Calculated properties

crystal	symmetry	case	method	magnetization M [μB/atom]
ordered Hf0.5Ti0.5VO4	P2	P = 4.5 GPa	PBEsol	0.17